| Compound | Theory | Remark | Effective metal work function [eV] |
|---|---|---|---|
| crystalline Rh3Ni on amorphous Al2O3 with 7 O/nm² between them | r2SCAN | a learned potential made the glass; this method failed its lab check | 6.363 |
| interface between crystalline Ta3AlN4 and a-HfO2, with 2 O/nm² at the interface | r2SCAN | a learned potential made the glass; this method failed its lab check | 4.403 |
| interface between largely disordered Pb3Cd and a-Al2O3, with 2 O/nm² at the interface | r2SCAN | a learned potential made the glass; this method failed its lab check | 4.958 |
| interface between Mn3Ir and a-HfO2 | r2SCAN | a learned potential made the glass; this method failed a lab check: effective work function on HfO₂ | 4.225 |
| interface between Zr3Y and a-Al2O3 | r2SCAN | a learned potential made the glass; this method failed a lab check: effective work function on HfO₂ | 3.597 |
| interface between largely disordered Ni3Ca and a-HfO2 | r2SCAN | a learned potential made the glass; this method failed its lab check | 3.840 |
| interface between crystalline Nb3TaN4 and a-ZrO2, with 4.5 O/nm² at the interface | r2SCAN | a learned potential made the glass; this method failed its lab check | 4.480 |
| interface between Lu3W and a-Al2O3 | r2SCAN | a learned potential made the glass; this method failed a lab check: effective work function on HfO₂ | 3.442 |
| interface between largely disordered Tl3Ta and a-HfO2, with 7 O/nm² at the interface | r2SCAN | a learned potential made the glass; this method failed its lab check | 4.643 |
| interface between crystalline MoWC2 and a-Al2O3, with 2 O/nm² at the interface | r2SCAN | a learned potential made the glass; this method failed its lab check | 4.858 |
| interface between crystalline Hf3WC4 and a-ZrO2 | r2SCAN | a learned potential made the glass; this method failed its lab check | 3.957 |
| crystalline V3NbC4 on amorphous HfO2 with 7 O/nm² between them | r2SCAN | a learned potential made the glass; this method failed its lab check | 4.566 |
| interface between crystalline Mo3NbN4 and a-HfO2, with 2 O/nm² at the interface | r2SCAN | a learned potential made the glass; this method failed its lab check | 4.471 |
| crystalline CrNb on amorphous ZrO2 with 7 O/nm² between them | r2SCAN | a learned potential made the glass; this method failed its lab check | 4.050 |
| interface between HfZn and a-HfO2 | r2SCAN | a learned potential made the glass; this method failed a lab check: effective work function on HfO₂ | 3.566 |
| interface between crystalline HfTiN2 and a-ZrO2 | r2SCAN | a learned potential made the glass; this method failed its lab check | 3.501 |
| interface between Ir3Hf and a-HfO2 | r2SCAN | a learned potential made the glass; this method failed a lab check: effective work function on HfO₂ | 4.246 |
| interface between MoSc and a-ZrO2 | r2SCAN | a learned potential made the glass; this method failed a lab check: effective work function on HfO₂ | 3.607 |
| interface between crystalline AuNb and a-Al2O3, with 2 O/nm² at the interface | r2SCAN | a learned potential made the glass; this method failed its lab check | 4.346 |
| interface between RuTa and a-HfSiO4 | r2SCAN | a learned potential made the glass; this method failed a lab check: effective work function on HfO₂ | 4.269 |
| interface between Ta and a-HfSiO4 | r2SCAN | a learned potential made the glass; this method failed a lab check: effective work function on HfO₂ | 4.102 |
| interface between crystalline Ti3HfN4 and a-ZrO2, with 2 O/nm² at the interface | r2SCAN | a learned potential made the glass; this method failed its lab check | 4.046 |
| interface between crystalline AlTi and a-HfO2, with 2 O/nm² at the interface | r2SCAN | a learned potential made the glass; this method failed its lab check | 3.666 |
| interface between Cr and a-Al2O3 | r2SCAN | a learned potential made the glass; this method failed a lab check: effective work function on HfO₂ | 4.186 |